We ran GGA-PBEsol on the (101) surface plane of CrTi4Ge3 (I4/mcm) (4.4 Å film) and found that its computed band gap Eg is 0.00 eV.